Computed values

bare W(110) surface, surface W atom (bonded to 10 W, and to Ti and Br of the adsorbate; level with the adsorbate-free surface's top heavy atom; one of 4 alike) beside reacted TiBr4 (split into Br2Ti (on W) and 2 × Br (on W)), coverage 0.88 per nm²
functional: r2SCAN on r2SCAN+rVV10 geometries
remark: other products may be lower
net Bader charge of the tungsten atom in the ground state: -0.05 e
net Bader charge of the core-ionized tungsten atom, core-hole charge included: -0.64 e
max–min spread in initial-state W 4f7/2 chemical shifts among like atoms: 0.30 eV